crystal	space group	case	method	remark	result	measured
cadmium selenide	No. 186	-	PBE	-	harmonic average of the effective mass of holes over crystal directions 0.161 mₑ	CdSe (wurtzite, P63mc): hole mass 0.63 m_e (density-of-states, valence band v1)
Pb2InVO6	No. 25	-	LDA	-	harmonic average of the effective mass of holes over crystal directions 0.573 mₑ	-
ZrWO5	No. 6	+1% isotropic strain within the (001) plane	PBEsol	-	harmonic average of the effective mass of holes over crystal directions 2.038 mₑ; strain energy 2.319 meV atom⁻¹; average in-plane normal stress (+ tensile, − compressive) 3.042 GPa	-
Sc3GaAlN5	No. 160	-	LDA	-	harmonic average of the effective mass of holes over crystal directions 0.653 mₑ	-
MgZn5O6	Cm	-1.2% uniaxial strain along [100]	PBE+D3	-	harmonic average of the effective mass of holes over crystal directions 0.609 mₑ	-
α-lithium aluminate	-	at 6 gigapascals	LDA (VWN)	-	harmonic average of the effective mass of holes over crystal directions 1.674 mₑ	-
alpha-PbO2-type titanium dioxide	-	uniaxial strain ε = -3% along [010]	PBE	-	harmonic average of the effective mass of holes over crystal directions 1.786 mₑ; strain energy 6.359 meV atom⁻¹; longitudinal stress in uniaxial tension (+) or compression (−) -6.325 GPa	unstrained TiO2 (anatase, I41/amd): hole mass 0.8 m_e
CaHfO2F2	No. 160	-	PBEsol	doubtful	harmonic average of the effective mass of holes over crystal directions 6.957 mₑ	-